First-principles data

| crystal | system | method | remark | result |
|---|---|---|---|---|
| amorphous HfO2 with 6.7 F per nm² | reaction F* + MoOCl4 → Cl* + MoOFCl3, 1.19 nm² cell, gas at 10 Pa | transition-state theory on rev-vdW-DF2//r2SCAN+rVV10 | this method missed its lab check on sticking probabilities; one patch of a glass that a learned potential made; the slab has a lower form; with estimated vibrations | Arrhenius activation energy referenced to the adsorbed state at 250 °C 1.06 eV; log10 of the first-order rate constant for reaction of the adsorbed species, in s⁻¹, at 250 °C 2.6; log10 of the backward rate constant (s⁻¹) at 250 °C 4.9; log10 of the reaction probability at 250 °C -3.7 |
| O-terminated TiN(111) with 1 ML O on the sites of the next N layer and H on 1/3 of the O atoms | reaction O-H* + Hf(NMe2)4 → O-Hf(NMe2)3* + HNMe2 (Hf(NMe2)4 = tetrakis(dimethylamido)hafnium) at a full inhibitor layer of 3-hexyne (bound by hexyne + H* → C6H11*; 3.1 per nm²), less one molecule per cell,, A = 1.62 nm², P = 10 Pa | transition-state theory on rev-vdW-DF2//r2SCAN+rVV10 | not checked against measurements; from a constrained structure, not a true saddle; with estimated vibrations | Arrhenius activation energy referenced to the adsorbed state at 250 °C 1.72 eV; log10 of the first-order rate constant for reaction of the adsorbed species, in s⁻¹, at 250 °C -6.6; log10 of the reaction probability at 250 °C -21.6 |
| a-SiO$_{2}$ (4.1 OH/nm²) | tricarbonyl(trimethylenemethane)ruthenium adsorbed on a full inhibitor layer of phenylphosphonic acid (bound by PhPO3H2 + OH* → PC6H6O3* + H2O; 3.4 per nm²), cell footprint 1.45 nm² | transition-state theory on rev-vdW-DF2//r2SCAN+rVV10 | not checked against measurements; one patch of a glass that a learned potential made; the slab has a lower form; with estimated vibrations | lg(k$_{des}$/s⁻¹), molecular desorption, T = 150 °C 12.9 |
| Ru (0001), bare | reaction Si(OH)(OtBu)3 → C12H27O4Si* + H* (by O-H scission; Si(OH)(OtBu)3 = tris(tert-butoxy)(hydroxy)silane) at a full inhibitor layer of aniline (bound by aniline → C6H6N* + ½ H2; 1.9 per nm²), cell footprint 1.57 nm² | rev-vdW-DF2//r2SCAN+rVV10 | not checked against measurements | transition-state energy relative to the separated reactants -0.45 eV; E$_{a}$ from the adsorbed state 0.92 eV; ΔE‡ shift of the TS level by the inhibitor (inhibited − uninhibited, best site on each) 0.42 eV; E(adsorbed products) − E(separated reactants) -1.23 eV |
| W (110), bare | reaction [C3H4F3S]* + HfCl4 → Cl* + [C3H4F3S]HfCl3 at a full inhibitor layer of CF3C2H4SH (bound by CF3C2H4SH → C3H4SF3* + ½ H2; 6.1 per nm²), less one molecule per cell,, A = 1.48 nm², P = 10 Pa | transition-state theory on r2SCAN+rVV10 | not checked against measurements; from a constrained structure, not a true saddle; the reference layer relaxed to a lower form; the top may be a constrained point on the way into the layer; with estimated vibrations | Arrhenius activation energy referenced to the adsorbed state at 250 °C 1.67 eV; log10(ν / s⁻¹) of the reaction out of the adsorbed state at 250 °C 11.6; log10 of the first-order rate constant for reaction of the adsorbed species, in s⁻¹, at 250 °C -4.4; log10 of the backward rate constant (s⁻¹) at 250 °C 0.8; log10 of the reaction probability at 250 °C -18.3 |
| Cu (111), bare | reaction [C4H9S]* + HfCp2Me2 → Me* + [C4H9S]Hf(C5H5)2Me (HfCp2Me2 = bis(cyclopentadienyl)dimethylhafnium) at a full inhibitor layer of butanethiol (bound by BuSH → C4H9S* + ½ H2; 6.1 per nm²), less one molecule per cell,, A = 1.48 nm², P = 10 Pa | transition-state theory on optB88-vdW//r2SCAN+rVV10 | not checked against measurements; a structure isn't fully relaxed; from a constrained structure, not a true saddle; the final products' energy is unknown; with estimated vibrations | log10 of the net rate per site in s⁻¹ at 150 °C, ignoring competing reactions -40.2; log10 of the net rate per site in s⁻¹ at 250 °C, ignoring competing reactions -32.9; log10 of the net rate per site in s⁻¹ at 350 °C, ignoring competing reactions -27.9 |
| pristine amorphous Al$_{2}$O$_{3}$ | tetrakis(tert-butoxo)hafnium adsorbed, A = 1.11 nm², P = 10 Pa | transition-state theory on r2SCAN+rVV10 | crowded by its periodic images; one patch of a glass that a learned potential made | log10 of the equilibrium fractional coverage by the intact molecule at 250 °C, ignoring reactions 0.0 |